DFT results

Task: estimate the r2SCAN on HSE06 geometries result for platinum at the silicon position in 3C-SiC (3C polytype, charge +1, spin 1/2, about C1 symmetry, nucleus: Si with 4 C at 1.88 to 1.90 Å, 3.15 Å from the atom with the most spin) (remark: the isotropic part lacks core polarization).
Answer: isotropic hyperfine constant a(²⁹Si) -17.0 MHz and b(²⁹Si) (A∥ = a + 2b) -1.50 MHz

Task: estimate the HSE06 result for germanium at the silicon position paired with carbon at the silicon position in beta-Si3N4 (charge +1, spin 1/2, about C1 symmetry, nucleus: Si with 4 N at 1.72 to 1.74 Å, 3.34 Å from the atom with the most spin) (remark: the isotropic part lacks core polarization).
Answer: isotropic hyperfine constant a(²⁹Si) 3.43 MHz and b(²⁹Si) (A∥ = a + 2b) -0.60 MHz

Q: What does DD-PBE0 on HSE06 geometries give for sulfur at the oxygen position paired with carbon at the silicon position in alpha-quartz SiO2 (charge +1, spin 1/2, about C1 symmetry, nucleus: Si with 3 O at 1.61 Å and 1 S at 2.09 Å, 2.09 Å from the atom with the most spin) (remark: the isotropic part lacks core polarization)?
A: The isotropic hyperfine constant a(²⁹Si) is 28.0 MHz and the b(²⁹Si) (A∥ = a + 2b) is 0.44 MHz.

Task: estimate the r2SCAN on HSE06 geometries result for Sb on Si's site next to Se on Si's site in diamond cubic Si (Fd-3m) (charge 0, spin 1/2, about C3v symmetry, nucleus: Si with 4 Si at 2.36 Å, 3.67 Å from the atom with the most spin, mean of 6 alike) (remark: probably depends on the cell's size; the isotropic part lacks core polarization).
Answer: isotropic hyperfine constant a(²⁹Si) -13.9 MHz and b(²⁹Si) (A∥ = a + 2b) -0.72 MHz

Task: estimate the DD-PBE0 on HSE06 geometries result for Mn on Si's site in Si2N2O (Cmc21) (charge -1, spin 2, about C1 symmetry, nucleus: Si with 1 O at 1.64 Å and 3 N at 1.67 to 1.74 Å, 3.13 Å from the atom with the most spin) (remark: the isotropic part lacks core polarization).
Answer: isotropic hyperfine constant a(²⁹Si) -4.47 MHz and b(²⁹Si) (A∥ = a + 2b) -0.53 MHz

Q: What does HSE06 give for manganese at the silicon position in zinc-blende SiGe (an ordered alloy, charge +1, spin 1, about Td symmetry, nucleus: Si with 4 Ge at 2.39 to 2.41 Å, 3.94 Å from the atom with the most spin, mean of 12 alike) (remark: may be spin-contaminated; the isotropic part lacks core polarization)?
A: The isotropic hyperfine constant a(²⁹Si) is -7.42 MHz and the b(²⁹Si) (A∥ = a + 2b) is 0.99 MHz.